Simulation summary

Q: What does r²SCAN+rVV10 give for melt-quenched amorphous silicon aluminum oxynitride (Si$_{0.95}$Al$_{0.05}$O$_{1.136}$N$_{0.559}$) (remark: a learned potential made the glass)?
A: The high-frequency dielectric constant ε$_∞$ is 2.79 and the ε$_{static}$ is 5.64.

Q: What does r²SCAN+rVV10 give for a-Hf-Ta-Al-Zr-O (cation ratio Hf:Ta:Al:Zr = 36:29:18:17) (remark: a learned potential made the glass)?
A: The high-frequency dielectric constant ε$_∞$ is 4.24 and the ε$_{static}$ is 18.0.

Q: What does r²SCAN+rVV10 give for amorphous germanium-tellurium-selenium (37 at.% Ge, 14 at.% Te and 49 at.% Se) (remark: a learned potential made the glass)?
A: The high-frequency dielectric constant ε$_∞$ is 8.62 and the ε$_{static}$ is 13.5.

Task: estimate the r²SCAN+rVV10 result for amorphous arsenic-selenium (29 at.% As and 71 at.% Se) (remark: a learned potential made the glass).
Answer: high-frequency dielectric constant ε$_∞$ 8.05 and ε$_{static}$ 11.5

Task: estimate the r²SCAN+rVV10 result for amorphous Ti/Al-doped SiO$_2$ (7 cation % Ti and 5 cation % Al) (remark: a learned potential made the glass).
Answer: high-frequency dielectric constant ε$_∞$ 2.29 and ε$_{static}$ 4.36

Q: What does r²SCAN+rVV10 give for a-Si-Zr-B-O (cation ratio Si:Zr:B = 74:16:10) (remark: a learned potential made the glass)?
A: The high-frequency dielectric constant ε$_∞$ is 2.43 and the ε$_{static}$ is 5.31.

Q: What does r²SCAN+rVV10 give for amorphous Si93Zr7 oxynitride with 20% N (remark: a learned potential made the glass; the cells have voids)?
A: The high-frequency dielectric constant ε$_∞$ is 2.66 and the ε$_{static}$ is 5.33.

Task: estimate the r²SCAN+rVV10 result for a-Si$_{22.8}$Ba$_{13.2}$Al$_4$O$_{50.4}$N$_{9.6}$ (remark: a learned potential made the glass).
Answer: high-frequency dielectric constant ε$_∞$ 2.83 and ε$_{static}$ 8.94

Q: What does r²SCAN+rVV10 give for amorphous Sn50Si30Ge20 oxide (remark: a learned potential made the glass)?
A: The high-frequency dielectric constant ε$_∞$ is 3.29 and the ε$_{static}$ is 9.82.

Q: What does r²SCAN+rVV10 give for amorphous Hf50Al37Ta13 oxide (remark: a learned potential made the glass)?
A: The high-frequency dielectric constant ε$_∞$ is 3.94 and the ε$_{static}$ is 17.1.

Q: What does r²SCAN+rVV10 give for amorphous As14Se86 (remark: a learned potential made the glass)?
A: The high-frequency dielectric constant ε$_∞$ is 7.36 and the ε$_{static}$ is 9.58.

Task: estimate the r²SCAN+rVV10 result for amorphous Si66Al34 oxide (remark: a learned potential made the glass).
Answer: high-frequency dielectric constant ε$_∞$ 2.29 and ε$_{static}$ 4.77

Task: estimate the r²SCAN+rVV10 result for amorphous As31Ge25Se44 (remark: a learned potential made the glass).
Answer: high-frequency dielectric constant ε$_∞$ 9.42 and ε$_{static}$ 13.8

Q: What does r²SCAN+rVV10 give for a-ITZO (Sn:In:Zn = 70:20:10) (remark: a learned potential made the glass)?
A: The high-frequency dielectric constant ε$_∞$ is 4.35 and the ε$_{static}$ is 16.9.

Q: What does r²SCAN+rVV10 give for a-Si$_{20.9}$La$_{14.1}$Al$_{5.2}$O$_{37.7}$N$_{22.1}$ (remark: a learned potential made the glass)?
A: The high-frequency dielectric constant ε$_∞$ is 3.74 and the ε$_{static}$ is 13.7.

Q: What does r²SCAN+rVV10 give for a-Ti-Bi-Te-O (cation ratio Ti:Bi:Te = 62:17:21) (remark: a learned potential made the glass)?
A: The high-frequency dielectric constant ε$_∞$ is 5.24 and the ε$_{static}$ is 28.2.

Q: What does r²SCAN+rVV10 give for amorphous Ga37In32Sn31 oxide (remark: a learned potential made the glass)?
A: The high-frequency dielectric constant ε$_∞$ is 4.09 and the ε$_{static}$ is 14.0.

Q: What does r²SCAN+rVV10 give for amorphous Ge/B-doped Al$_2$O$_3$ (13 cation % Ge and 10 cation % B) (remark: a learned potential made the glass)?
A: The high-frequency dielectric constant ε$_∞$ is 2.90 and the ε$_{static}$ is 8.83.

Task: estimate the r²SCAN+rVV10 result for a-Sn-Al-Ga-O (cation ratio Sn:Al:Ga = 51:30:19) (remark: a learned potential made the glass).
Answer: high-frequency dielectric constant ε$_∞$ 3.79 and ε$_{static}$ 13.6

Q: What does r²SCAN+rVV10 give for amorphous germanium-selenium-sulfur (23 at.% Ge, 46 at.% Se and 31 at.% S) (remark: a learned potential made the glass)?
A: The high-frequency dielectric constant ε$_∞$ is 5.48 and the ε$_{static}$ is 6.91.

Task: estimate the r²SCAN+rVV10 result for amorphous Bi-doped TiO$_2$ (10 cation % Bi) (remark: a learned potential made the glass).
Answer: high-frequency dielectric constant ε$_∞$ 5.70 and ε$_{static}$ 33.0

Task: estimate the r²SCAN+rVV10 result for a-Ti-Nb-La-O (cation ratio Ti:Nb:La = 63:24:13) (remark: a learned potential made the glass).
Answer: high-frequency dielectric constant ε$_∞$ 5.03 and ε$_{static}$ 27.5

Q: What does r²SCAN+rVV10 give for amorphous Hf oxynitride with 49% N (remark: a learned potential made the glass)?
A: The high-frequency dielectric constant ε$_∞$ is 6.01 and the ε$_{static}$ is 27.7.

Task: estimate the r²SCAN+rVV10 result for a-HZO (Hf:Zr = 56:44) (remark: a learned potential made the glass).
Answer: high-frequency dielectric constant ε$_∞$ 4.54 and ε$_{static}$ 23.8